Computed values

bare Pd(111), O atom (in O2; bonded to O, and to Pd of the surface) of reacted O3 (split into O2 (on Pd) and O (on Pd)), coverage 0.95 per nm²
functional: PBEsol ΔSCF on r2SCAN+rVV10 geometries
remark: other products may be lower
E_B(O 1s) (E_F = 0, calibrated to one experimental line): 530.86 eV

4H-SiC [P63mc], C on Si's site next to O on C's site, 4H polytype, charge +1, Cs symmetry, local vibrational mode: the highest of 3, mostly of atoms other than the defect's C and O, in a phonon gap
functional: r2SCAN
proportion of the vibrational mode's kinetic energy localised on the carbon neighbour with the greater share among the 2 at 1.58 Å from the defect's carbon: 0.45
normalised kinetic energy distribution (KED) weight of the C atom contributing more to the mode out of 2 nearby: 0.08
squared amplitude of the normalized mass-weighted eigenvector on a Si atom close to the defect: 0.08
modal KE fraction (nearby C, lower value of 2): 0.03
KE(defect C)/KE(mode): 0.03
fractional contribution to the mode kinetic energy from one C neighbor 1.57 Å from the defect's C: 0.03

WPt2 [Immm], (101) top surface, current in that plane and perpendicular to [010], single crystal with fully diffuse surfaces
functional: r2SCAN + a Boltzmann size-effect model
remark: not checked against measurements; its bulk resistivity comes from a calculation that missed its lab check
ρ(295 K) of a square wire, w = h = 5 nm: 81.4 micro-ohm cm
ρ(295 K) of a square wire, w = h = 10 nm: 58.0 micro-ohm cm
ρ(295 K) of a square wire, w = h = 20 nm: 46.0 micro-ohm cm

amorphous ZnSnO3, one Ne atom, at one cell's lowest site, centred 2.29 Å from the nearest atom of the undisturbed glass, closest contact Ne to O 2.41 Å
functional: rev-vdW-DF2 on r2SCAN+rVV10 geometries
remark: not checked against measurements; a learned potential made the glass
incorporation energy E_inc (free-gas reference, negative means bound): 0.70 eV

Pt(cyclo-C(CH₂)CHCHCHCH)* → Pt* + cyclo-C(CH₂)CHCHCHCH* on Pt(111)
functional: r2SCAN+rVV10//rev-vdW-DF2
remark: this method puts whole depositions too far uphill; an adsorbate's ring lies on the surface, and has nearly left its metal
Δ_rE for separately adsorbed species: -0.19 eV

amorphous In-Ga-Zn oxide (In:Ga:Zn = 2:3:1), Ga atom (neighbours O at 1.83, 1.90, 1.90, 1.98 and 2.02 Å; nearest metal Ga at 2.77 Å; 2.55 Å from the defect) at interstitial H (charge +1; as a hydroxyl; nearest metals Ga at 2.5 Å, Ga at 2.6 Å, Ga at 2.6 Å, Zn at 2.7 Å and In at 2.8 Å)
functional: HSE06 on r2SCAN geometries
remark: such values missed their lab check; a learned potential made the glass
gallium-71 quadrupolar coupling C_Q: -5.0 MHz
η (EFG): 0.47

amorphous indium zinc oxide with an atomic In:Zn ratio of 5:1, H atom (neighbours In at 1.71 Å (which has 3 O); nearest O at 2.25 and 2.52 Å) at interstitial H (charge -1; as H on metal; nearest metals In at 1.7 Å, In at 2.5 Å, In at 3.1 Å, In at 3.3 Å and In at 3.4 Å)
functional: r2SCAN
remark: such values missed their lab check, which had only other elements; a learned potential made the glass; usually not the lowest form at this charge; includes a lasting rearrangement of the glass
C_Q (e²qQ/h) of ²H: 0.072 MHz
η (EFG): 0.04

bare InP(110), etch step SOCl2(g) → 2 Cl (each on 1 In) + SO (on 1 In and 1 P) (SOCl2 breaking its S-Cl bond), 1.47 nm² cell
functional: r2SCAN+rVV10
Bader atomic charge of the reacting indium atom in the transition-state structure: 0.95 e
Bader atomic charge of the reacting sulfur atom in the transition-state structure: 1.68 e
Bader atomic charge of the reacting chlorine atom in the transition-state structure: -0.35 e

amorphous AlOF, ligand transfer F* + Zn(C2H5)2 → C2H5* + ZnF(C2H5), which hands C2H5 to a top Al atom (originally bonded to 4 F and 2 O), 1.39 nm² cell
functional: RPBE//r2SCAN+rVV10
remark: not checked against measurements; one site of one small amorphous model; the starting site has a lower form
initial-state adsorption energy E_ads (negative values indicate binding): 0.57 eV
final-state energy before desorption, relative to the separated reactants: 1.62 eV
ΔE_rxn (separated reactants → separated products, lowest-energy surface configuration found): 1.45 eV

amorphous gallium zinc oxide with an atomic Ga:Zn ratio of 1:2, Zn atom (bonded to 5 O at 1.95 to 2.27 Å), defect-free, quenched sample 3
functional: r2SCAN with semicore states
remark: such values missed their lab check; a learned potential made the glass
⁶⁷Zn NQCC (C_Q): 22.6 MHz

α-cristobalite SiO₂(101) surface with 4.9 single silanol groups per nm², band of the bend of OH bonded to Al and Si (one mode per cell) at the reacting site after the step O-SiMe3* + AlMe2(OiPr) → O-AlMe(OiPr)* + SiMe4 (earlier: SiMe3(NMe2) binds at O-H and loses NMe2 as HNMe2), 1.6 nm² cell
functional: PBEsol
remark: not checked against measurements; the product may have lower forms
infrared intensity I_⊥ (per cell, field perpendicular to the surface plane): 91 km/mol

W(110) with no preadsorbed species, band of the Mo-F stretch of F bonded to Mo and W (mixed with the W-F stretch of F bonded to Mo and W; 2 modes per cell) at the reacting site after the step MoF6 → MoF5* + F*, 1.1 nm² cell
functional: r2SCAN+rVV10
remark: the product may have lower forms
average bond length for the stretching mode: 2.050 angstrom
longitudinal interatomic force constant (Cartesian IFC) of the bond: 9.2 eV/Å²
fraction of the band's vibrational character from the assigned motion: 51 %